Computed values

[r2SCAN+rVV10] Hf3Sn2SSe9 (P3m1): density = 6.600 g/cc, mean NN distance = 2.668 Å, unit cell dimension a = 3.767 Å, cell parameter along the c axis = 31.03 Å, average distance from the Sn site to its 6 nearest neighbors = 2.697 Å